First-principles data

A nitrogen–tin defect pair (N(Si)–Sn(Si)) in diamond cubic Si (charge 0, spin 1/2, about C3v symmetry, nucleus: Si with 4 Si at 2.35 to 2.36 Å, 7.78 Å from the atom with the most spin, mean of 3 alike) was studied in hybrid DFT (HSE06) (remark: the isotropic part lacks core polarization), where its ²⁹Si isotropic hyperfine coupling constant equals -7.15 MHz and its silicon-29 dipolar hyperfine coupling constant (A∥ − A_iso)/2 equals -0.60 MHz.